Simulation summary

F on O's site in amorphous InGaZnO4, at an O site originally bonded to Ga at 1.81 Å, Zn at 2.00 Å, In at 2.10 Å
functional: HISS
remark: a learned potential made the glass; not checked against measurements; one site in one model
O-vacancy filling reaction energy vs. ½F2 (q_empty = 0, q_filled = +1, EF at CBM, favorable below zero): -4.30 eV
O-vacancy filling reaction energy vs. ½F2 (q_empty = +2, q_filled = +1, EF at CBM, favorable below zero): -4.81 eV